formula  symmetry  theory  specific surface energy [J/m^2]
GeHfLaNbO16Zr4 (10-2) surface  P21  DFT-r2SCAN  1.5